{"compound": "Al2BNP2", "space_group": "Cm", "system": "in the Ga2BNP2 lattice", "method": "GGA-PBEsol", "lowest optical phonon at the zone centre (negative if imaginary) [cm⁻¹]": 162.8}